Y5Rh2Au (space group I4/mcm, tetragonal)
functional: r2SCAN
remark: metallic, and in good metals electrons carry most of the heat
K/G: 4.03
longitudinal sound velocity: 3.68 km s⁻¹
vt: 1.59 km s⁻¹
average sound velocity: 1.79 km s⁻¹
Debye temperature TD: 184 K
theoretical minimum κL: 0.45 W m-1 K-1

Ni3Cu7 (space group C2/m, monoclinic)
functional: r2SCAN
remark: metallic, and in good metals electrons carry most of the heat
K/G: 2.81
longitudinal sound velocity: 5.39 km s⁻¹
vt: 2.65 km s⁻¹
average sound velocity: 2.97 km s⁻¹
Debye temperature TD: 397 K
theoretical minimum κL: 1.2 W m-1 K-1

Zr3Ni3Sb4 (space group I-43d, cubic)
functional: r2SCAN
K/G: 1.86
longitudinal sound velocity: 5.16 km s⁻¹
vt: 2.89 km s⁻¹
average sound velocity: 3.21 km s⁻¹
Debye temperature TD: 360 K
theoretical minimum κL: 0.86 W m-1 K-1

K2MnCl6 (space group Fm-3m, cubic)
functional: r2SCAN+U
K/G: 1.83
longitudinal sound velocity: 3.45 km s⁻¹
vt: 1.94 km s⁻¹
average sound velocity: 2.16 km s⁻¹
Debye temperature TD: 219 K
theoretical minimum κL: 0.47 W m-1 K-1